{"compound": "one Ar atom on free-standing monolayer h-BN with a triangular 16-atom hole (ten B and six N) whose 12 rim atoms are replaced by O", "system": "the relaxed defect's two sides differ, and one is called the upper", "method": "HSE06-D3(BJ) on r²SCAN+rVV10 geometries", "remark": "r2SCAN+rVV10 missed its lab check on the few such cases measured", "adsorption energy (in its physisorption well on the upper side, negative if bound) [eV]": -0.064}